Calculated properties

When Gd$_3$B$_2$O$_6$F$_3$ (C2/c, no. 15) (calculated at 600 K) is calculated with r2SCAN, the frequency below which heat is carried in 100 nm grains (50%) is 58 cm-1 and the frequency below which heat is carried in 100 nm grains (90%) is 379 cm-1.
When Sr2ScSbO6 (P21/c) (at 600 K) is calculated with r2SCAN, the frequency below which heat is carried in 100 nm grains (50%) is 81 cm-1 and the frequency below which heat is carried in 100 nm grains (90%) is 378 cm-1.